First-principles data

optB86b-vdW predicts that LiNbS3 (space group R3c, #161) has an electron effective mass of 0.77 m_e.
DFT (PBE) predicts that LaScTa2O8 (space group P2, #3) has an electron effective mass of 2.42 m_e.
r2SCAN meta-GGA predicts that LaHO2 (space group P2_1/m, #11) (-4.5% isotropic strain within the (001) plane) has an electron effective mass of 0.66 m_e.
DFT (PBEsol) gives PbSiS4 (space group I-4) (at 1.5 GPa) an electron effective mass of 0.42 m_e.
DFT (PBEsol) predicts that CsInSe3 (space group P21/c) has an electron effective mass of 0.43 m_e.
GLLB-SC predicts that GaBN2 (space group P-62m, #189) (under 1 GPa pressure) has an electron effective mass of 0.48 m_e.
DFT (PBE) predicts that SnSiO4 (space group Pmn2_1, #31) has an electron effective mass of 0.28 m_e.
DFT (PBEsol) predicts that NiZnTi2O6 (space group R3, #146) (-1% axial strain in the [1-100] direction) (remark: doubtful) has an electron effective mass of 2.66 m_e.
DFT (PBE) gives Ge3Si3N8 (space group P-6) (+3.6% biaxial strain in the (0001) plane) an electron effective mass of 0.32 m_e.
DFT (PBE) predicts that Pb2SnTiO6 (space group P4/mmm, #123) (remark: doubtful) has an electron effective mass of 0.76 m_e.
AM05 predicts that Sr2CaTi3O9 (space group P4/mmm, #123) (under 3 GPa pressure) has an electron effective mass of 0.52 m_e.
rSCAN predicts that Pb2HfTiO6 (space group R3m, #160) has an electron effective mass of 1.24 m_e.